| Crystal | Symmetry | Case | Theory | Frequency of the lowest Γ-point optical mode (negative values denote imaginary frequencies) [cm^-1] |
|---|---|---|---|---|
| AlB2 | P6/mmm, No. 191 | fixed MgB2 cell | PET-OMAD-S (machine-learned potential) | 194.4 |
| In3GaP4 | Amm2, No. 38 | - | GGA-PBE | 53.78 |
| SrPbTi2O6 | P4/mmm, No. 123 | (001) plane strained biaxially by +2.25% | GGA-PBEsol | -214.9 |
| In3AlSbAs3 | P3m1, No. 156 | - | GGA-PBEsol | 29.10 |
| Ta2NbCN2 | P-6m2 | - | PET-OMat-S (machine-learned potential) | 115.2 |
| wurtzite InSb | P6_3mc, No. 186 | ε_[1-100] = -0.75%, uniaxial | PET-OMAD-S (machine-learned potential) | 31.75 |
| Co2PBr | P-6m2, No. 187 | (0001) plane strained biaxially by -0.5% | GGA-PBE | 34.55 |
| Ta2AsP | Imm2, No. 44 | ε_[010] = +4.5%, uniaxial | GGA-PBE | 127.4 |